At the r2SCAN level, HfRh4 (I4/m) shows a reflectance at a wavelength of 450 nm of 71 %, a reflectance at a wavelength of 550 nm of 70 %, a reflectance at a wavelength of 633 nm of 71 % and a reflectance at a wavelength of 650 nm of 71 %. According to r2SCAN, SrAgZn₁₁ (#12) has a reflectance at a wavelength of 450 nm of 74 %, a reflectance at a wavelength of 550 nm of 74 %, a reflectance at a wavelength of 633 nm of 73 % and a reflectance at a wavelength of 650 nm of 73 %. According to r2SCAN, BaMgPtAl (#160) has a reflectance at a wavelength of 450 nm of 30 %, a reflectance at a wavelength of 550 nm of 58 %, a reflectance at a wavelength of 633 nm of 63 % and a reflectance at a wavelength of 650 nm of 63 %. According to r2SCAN, CaAgZn (#44) has a reflectance at a wavelength of 450 nm of 72 %, a reflectance at a wavelength of 550 nm of 73 %, a reflectance at a wavelength of 633 nm of 72 % and a reflectance at a wavelength of 650 nm of 71 %. At the r2SCAN level, TiGaAl₂ (#123) shows a reflectance at a wavelength of 450 nm of 47 %, a reflectance at a wavelength of 550 nm of 50 %, a reflectance at a wavelength of 633 nm of 43 % and a reflectance at a wavelength of 650 nm of 43 %. According to r2SCAN, Sc₃Zr₂NbN₆ (#12) has a reflectance at a wavelength of 450 nm of 17 %, a reflectance at a wavelength of 550 nm of 63 %, a reflectance at a wavelength of 633 nm of 76 % and a reflectance at a wavelength of 650 nm of 77 %. According to r²SCAN+rVV10, Mg₁₀AuBi₄ (#87) has a reflectance at a wavelength of 450 nm of 43 %, a reflectance at a wavelength of 550 nm of 51 %, a reflectance at a wavelength of 633 nm of 48 % and a reflectance at a wavelength of 650 nm of 48 %. At the r2SCAN level, Ca4Mg3 (R-3) shows a reflectance at a wavelength of 450 nm of 57 %, a reflectance at a wavelength of 550 nm of 61 %, a reflectance at a wavelength of 633 nm of 71 % and a reflectance at a wavelength of 650 nm of 73 %. At the r2SCAN level, Mg₂Pd₅SnSi₂ (#127) shows a reflectance at a wavelength of 450 nm of 47 %, a reflectance at a wavelength of 550 nm of 58 %, a reflectance at a wavelength of 633 nm of 63 % and a reflectance at a wavelength of 650 nm of 63 %. According to r2SCAN, VPd₂ (#71) has a reflectance at a wavelength of 450 nm of 62 %, a reflectance at a wavelength of 550 nm of 62 %, a reflectance at a wavelength of 633 nm of 60 % and a reflectance at a wavelength of 650 nm of 60 %. At the r²SCAN+rVV10 level, Ca₆Sb₃O₂ (#139) shows a reflectance at a wavelength of 450 nm of 24 %, a reflectance at a wavelength of 550 nm of 21 %, a reflectance at a wavelength of 633 nm of 15 % and a reflectance at a wavelength of 650 nm of 14 %. According to r2SCAN, Ca₃Ag₃Zn₈ (#71) has a reflectance at a wavelength of 450 nm of 68 %, a reflectance at a wavelength of 550 nm of 75 %, a reflectance at a wavelength of 633 nm of 77 % and a reflectance at a wavelength of 650 nm of 78 %. At the r2SCAN level, Rb₃Pa₂H₂O₅ (#139) shows a reflectance at a wavelength of 450 nm of 11 %, a reflectance at a wavelength of 550 nm of 11 %, a reflectance at a wavelength of 633 nm of 10 % and a reflectance at a wavelength of 650 nm of 10 %. At the r2SCAN level, Zr₆In₂H (#225) shows a reflectance at a wavelength of 450 nm of 47 %, a reflectance at a wavelength of 550 nm of 54 %, a reflectance at a wavelength of 633 nm of 53 % and a reflectance at a wavelength of 650 nm of 53 %. According to r2SCAN, YGe3 (Cmcm) has a reflectance at a wavelength of 450 nm of 56 %, a reflectance at a wavelength of 550 nm of 63 %, a reflectance at a wavelength of 633 nm of 67 % and a reflectance at a wavelength of 650 nm of 67 %. According to r2SCAN, TiNb₂Rh (#99) has a reflectance at a wavelength of 450 nm of 52 %, a reflectance at a wavelength of 550 nm of 60 %, a reflectance at a wavelength of 633 nm of 65 % and a reflectance at a wavelength of 650 nm of 66 %. At the r2SCAN level, Zr₆O₂N (#58) shows a reflectance at a wavelength of 450 nm of 46 %, a reflectance at a wavelength of 550 nm of 48 %, a reflectance at a wavelength of 633 nm of 49 % and a reflectance at a wavelength of 650 nm of 50 %. At the r2SCAN level, Ti₅In₂Si₂ (#64) shows a reflectance at a wavelength of 450 nm of 48 %, a reflectance at a wavelength of 550 nm of 51 %, a reflectance at a wavelength of 633 nm of 52 % and a reflectance at a wavelength of 650 nm of 52 %. According to r2SCAN, Ca₂Ni₄Ge₃As (#99) has a reflectance at a wavelength of 450 nm of 45 %, a reflectance at a wavelength of 550 nm of 37 %, a reflectance at a wavelength of 633 nm of 38 % and a reflectance at a wavelength of 650 nm of 40 %. At the r2SCAN level, LaMg2Au2Ge2 (R-3m) shows a reflectance at a wavelength of 450 nm of 51 %, a reflectance at a wavelength of 550 nm of 48 %, a reflectance at a wavelength of 633 nm of 48 % and a reflectance at a wavelength of 650 nm of 48 %. At the r2SCAN level, La3RhGa3Si2 (P-62m) shows a reflectance at a wavelength of 450 nm of 52 %, a reflectance at a wavelength of 550 nm of 55 %, a reflectance at a wavelength of 633 nm of 54 % and a reflectance at a wavelength of 650 nm of 53 %. According to r2SCAN, Ba₃Au₂Al₉ (#71) has a reflectance at a wavelength of 450 nm of 61 %, a reflectance at a wavelength of 550 nm of 59 %, a reflectance at a wavelength of 633 nm of 55 % and a reflectance at a wavelength of 650 nm of 55 %. According to r2SCAN, LiCu₆Al₆ (#71) has a reflectance at a wavelength of 450 nm of 64 %, a reflectance at a wavelength of 550 nm of 60 %, a reflectance at a wavelength of 633 nm of 67 % and a reflectance at a wavelength of 650 nm of 68 %. At the r2SCAN level, CoZn2Si (P63/mmc) shows a reflectance at a wavelength of 450 nm of 46 %, a reflectance at a wavelength of 550 nm of 45 %, a reflectance at a wavelength of 633 nm of 45 % and a reflectance at a wavelength of 650 nm of 45 %.